Simulation summary

1. trigonal zirconium silicate (ZrSiO₄) (space group P321, No. 150): SevenNet-0 (machine-learned potential) ΔE_f -2.93 eV atom⁻¹; vs experiment: ZrSiO4 (zircon, I41/amd): formation enthalpy -2033.4 kJ/mol
2. defect chalcopyrite HgAl₂Se₄, +3% (110) biaxial strain: DFT-PBEsol (remark: without LO-TO splitting) ω_max(Γ) 361 cm^-1
3. monoclinic Ta₂NbWO₈ (space group C2/m, No. 12), +2.4% (001) biaxial strain: PET-OMat-S (machine-learned potential) (remark: doubtful: it relaxed to a cell whose proportions differ from the given one's by over 8%) E_strain 6.786 meV per atom, ⟨σ_∥⟩ (tension positive) 3.596 GPa
4. trigonal Al₄N₃P (space group P3m1, No. 156): DFT-PBEsol ΔE_f -1.04 eV atom⁻¹
5. Ga2TeSe (space group P-3m1), -0.75% uniaxial strain along [1-100]: PBE+D3(BJ) (remark: without LO-TO splitting) ω_max(Γ) 295 cm^-1
6. tetragonal MnNi₃Al₂ (space group P4/mmm, No. 123), uniaxially strained by -2.25% along [100], zero transverse strain: DFT-PBEsol mean nearest-neighbour (NN) spacing 2.458 Å, d_min(Al–first shell) 2.452 Å, longest Al–neighbour distance in the first coordination sphere 2.469 Å
7. monoclinic Ge₃Si₅ (space group Cm, No. 8): DFT-PBEsol hole conductivity effective mass (directional harmonic mean) 0.146 m_e
8. tetragonal niobium dioxide (NbO₂) (space group I4₁/amd, No. 141), -3% (001) biaxial strain: WC electronic density of states near the Fermi level (within about 0.2 eV) 0.203 states/eV per atom
9. monoclinic Ag₂ZnO₂ (space group P2₁/c, No. 14), in the unit cell of Na₂ZnO₂: DFT-PBE mean nearest-neighbour (NN) spacing 2.079 Å, mean first-shell distance at the Ag site 2.468 Å
10. tetragonal MoAl₂ (space group I4/mmm, No. 139): DFT-PBE crystal density 5.364 g/cm³, mean nearest-neighbour (NN) spacing 2.694 Å, a 3.243 Å, length of lattice vector c 8.826 Å, ⟨d⟩ from the Mo site to its 14 NNs 2.894 Å
11. trigonal BAl₂As₃ (space group P3m1, No. 156): PW91 calculated E_g (direct) 0.391 eV
12. orthorhombic CsRbSiBrI₅ (space group Imm2, No. 44), +2.4% (001) biaxial strain: DFT-PBEsol calculated E_g (direct) 0.234 eV